Calculated properties

compound  symmetry  system  method  remark  result  lab value
InSiGeNbO₈  I4̄m2, #119  -  LDA  doubtful  orientationally averaged effective hole mass (harmonic average) 1.603 mₑ  -
YMnAl  P4/nmm, #129  (100)-oriented surface, 10.5 Å film  r2SCAN  -  magnetic moment per atom 1.0 Bohr magnetons per atom  -
Pt₃PdGe₂Si₂  Pm, #6  Ga_Ge center (site 2 of 2), 12.5% Ga  SCAN  -  density of states within about 0.4 eV of the Fermi energy 0.239 states/eV per atom  -
BaCO₃  Pnma, #62  -  PBE+D3(BJ)  -  calculated energy gap 4.4 eV  -
ordered PbS₀.₅Te₀.₅  R3̄m, #166  Se_S center, 1 in 7  PBEsol  -  substitution energy 0.0 eV  -
2H-PbI2  P-3m1  -  HSE06+D3(BJ)  -  calculated energy gap 2.9 eV  band gap = 2.4 eV (approximate)
willemite-II Si3N4  I-43d  B substituting for Si, 1 in 12  LDA  -  total spin moment m_s of the cell 0.992 μ_B; maximum atom-resolved spin moment 0.038 μ_B  -
InGa₂Al₃Te₆  -  Cd_Ga center in a sheet, 1 in 6  r2SCAN  doubtful  EA 4.8 eV  -
TaWTe₄  Pmn2₁, #31  -  PBEsol  -  density of states within about 0.4 eV of the Fermi energy 0.370 states/eV per atom  -
CaPdBr₆  R3̄, #148  Pt_Pd center, 1 in 4  PBEsol  doubtful: it includes the strain energy of another functional's geometry  substitution energy -0.3 eV  -
MnAs  Pnma, #62  (100)-oriented surface, 10.8 Å film  PET-OMat-S (machine-learned potential)  -  specific surface energy 1.6 J/m^2  -
HfSnO4  -  (010) film, about 7 Å thick ({100} on the underlying tetragonal axes)  optB88-vdW  -  ionisation energy 8.1 eV  -